Calculated properties

crystal; case; functional; remark; Xe 3d5/2 BE shift from Xe with 2 bonded F neighbors in XeF2 vapor [eV]
hydroxylated monoclinic HfO2(-111), with 2.3 terminal OH, 2.3 bridging OH and 2.3 H2O per nm²; Xe atom (no bond to the surface) of reacted XeF2 (split into Xe (with no bond to the surface) and 2 × F (on Hf)), coverage 0.76 per nm²; HSE06 ΔSCF on r2SCAN+rVV10 geometries; "not checked against measurements; other products may be lower"; -4.26
clean anatase TiO2(101); Xe atom (no bond to the surface) of reacted XeF2 (split into Xe (with no bond to the surface) and 2 × F (on Ti)), θ = 0.86 nm⁻²; PBEsol ΔSCF on r2SCAN+rVV10 geometries; "not checked against measurements; other products may be lower"; -4.66